At the PBEsol level, Au$_4$Co$_4$W in Cm shows a ΔE$_f$ of 0.23 eV per atom.